Calculated properties

r2SCAN-D4//ωB97X-D3(BJ) run on gas-phase dissociative ionization e⁻ + C2H3F → CH2=CF + H⁺ + 2 e⁻, parent molecule: fluoroethylene finished: thermochemical threshold Eth(0 K) = 18.14 eV
PBE0-D3(BJ)//ωB97X-D3(BJ) run on gas-phase CO⁺ formation via e⁻ + Ru(CO)3(N2) → Ru(CO)2(N2) + CO⁺ + 2e⁻ (remark: not checked against measurements) finished: thermochemical threshold Eth(0 K) = 15.78 eV
B2GP-PLYP-D3(BJ)//ωB97X-D3(BJ) run on PbS⁻ formation by electron attachment to gas-phase PbS2 with loss of a neutral sulfur atom (remark: not checked against measurements) finished: thermochemical threshold Eth(0 K) = 0.68 eV
B2GP-PLYP-D3(BJ)//ωB97X-D3(BJ) run on reaction SnF(NH2)3(g) + e⁻ → SnF(NH2)2⁺(g) + NH2(g) + 2e⁻ (remark: not checked against measurements) finished: thermochemical threshold Eth(0 K) = 10.64 eV
r2SCAN-D4//ωB97X-D3(BJ) run on the gas-phase dissociative ionization e⁻ + RuCl(CO) → RuCl + CO⁺ + 2 e⁻ (remark: not checked against measurements; a ground state's spin is unsure) finished: thermochemical threshold Eth(0 K) = 16.11 eV
r2SCAN-D4//ωB97X-D3(BJ) run on gas-phase dissociative ionization e⁻ + GeH2MeCl → GeH2Cl⁺ + CH3 + 2 e⁻ (remark: not checked against measurements) finished: thermochemical threshold Eth(0 K) = 11.22 eV
B2GP-PLYP-D3(BJ)//ωB97X-D3(BJ) run on SiCl(C2H4)⁻ formation by electron attachment to gas-phase SiCl2(C2H4) with loss of a neutral chlorine atom (remark: not checked against measurements) finished: thermochemical threshold Eth(0 K) = 2.29 eV
PBE0-D3(BJ)//ωB97X-D3(BJ) run on gas-phase dissociative ionization e⁻ + ZnMe(OMe) → Zn(OMe) + CH3⁺ + 2 e⁻ (remark: not checked against measurements) finished: thermochemical threshold Eth(0 K) = 13.11 eV
r2SCAN-D4//ωB97X-D3(BJ) run on OsH3⁻ formation by electron attachment to gas-phase OsH4 with loss of a neutral hydrogen atom (remark: not checked against measurements; a ground state's spin is unsure) finished: thermochemical threshold Eth(0 K) = 1.97 eV
CCSD(T)//ωB97X-D3(BJ) run on ionizing electron collision that splits a free WO molecule to give O + W⁺ + 2e (remark: not checked against measurements; a large triples correction; includes a large, rough spin-orbit shift; a ground state's spin is unsure) finished: thermochemical threshold Eth(0 K) = 15.04 eV
ωB97M-V//ωB97X-D3(BJ) run on gas-phase dissociative electron attachment e⁻ + TeCl(SMe) → Te(SMe) + Cl⁻ (remark: not checked against measurements) finished: thermochemical threshold Eth(0 K) = -0.98 eV
CCSD(T)//ωB97X-D3(BJ) run on gas-phase dissociative ionization e⁻ + InMe2(CF3) → InMe(CF3)⁺ + CH3 + 2 e⁻ (remark: not checked against measurements) finished: thermochemical threshold Eth(0 K) = 9.53 eV
r2SCAN-D4//ωB97X-D3(BJ) run on gas-phase reaction e + NHBr2 → NBr2 + H⁺ + 2e (remark: not checked against measurements) finished: thermochemical threshold Eth(0 K) = 16.80 eV
r2SCAN-D4//ωB97X-D3(BJ) run on SeF⁻ formation by electron attachment to gas-phase SeHF with loss of a neutral hydrogen atom (remark: not checked against measurements) finished: thermochemical threshold Eth(0 K) = 0.85 eV
PBE0-D3(BJ)//ωB97X-D3(BJ) run on the gas-phase dissociative electron attachment e⁻ + VOF3 → VOF2⁻ + F (remark: not checked against measurements) finished: thermochemical threshold Eth(0 K) = 2.60 eV
PBE0-D3(BJ)//ωB97X-D3(BJ) run on the gas-phase dissociative ionization e⁻ + SiF3(OH) → SiF3⁺ + OH + 2 e⁻ (remark: not checked against measurements) finished: thermochemical threshold Eth(0 K) = 14.94 eV
r2SCAN-D4//ωB97X-D3(BJ) run on the gas-phase ion-pair formation e⁻ + TaCl3(OH) → TaCl2(OH)⁺ + Cl⁻ + e⁻ (remark: not checked against measurements) finished: thermochemical threshold Eth(0 K) = 7.90 eV
r2SCAN-D4//ωB97X-D3(BJ) run on the gas-phase dissociative ionization e⁻ + InMe3(py) → InMe2(py)⁺ + CH3 + 2 e⁻, py: pyridine (remark: not checked against measurements) finished: thermochemical threshold Eth(0 K) = 7.33 eV
B2GP-PLYP-D3(BJ)//ωB97X-D3(BJ) run on the gas-phase dissociative electron attachment e⁻ + CFClI → CFCl + I⁻ (remark: not checked against measurements) finished: thermochemical threshold Eth(0 K) = -1.60 eV
r2SCAN-D4//ωB97X-D3(BJ) run on GeHI2⁺ formation from gas-phase GeHI3 (e⁻ + GeHI3 → GeHI2⁺ + I + 2e⁻) (remark: not checked against measurements) finished: thermochemical threshold Eth(0 K) = 10.11 eV
PBE0-D3(BJ)//ωB97X-D3(BJ) run on gas-phase dissociative electron attachment e⁻ + 2-C4F6 → CF3CC + CF3⁻, parent molecule: hexafluoro-2-butyne (remark: not checked against measurements) finished: thermochemical threshold Eth(0 K) = 3.78 eV
PBE0-D3(BJ)//ωB97X-D3(BJ) run on gas-phase reaction e + GeHI3 → GeHI2 + I⁺ + 2e (remark: not checked against measurements) finished: thermochemical threshold Eth(0 K) = 12.89 eV
r2SCAN-D4//ωB97X-D3(BJ) run on CF3⁻ formation from SiH3(CF3) by gas-phase DEA with loss of neutral SiH3 (remark: not checked against measurements) finished: thermochemical threshold Eth(0 K) = 1.80 eV
B2GP-PLYP-D3(BJ)//ωB97X-D3(BJ) run on the gas-phase dissociative ionization e⁻ + SbH2F → SbH2⁺ + F + 2 e⁻ (remark: not checked against measurements) finished: thermochemical threshold Eth(0 K) = 12.91 eV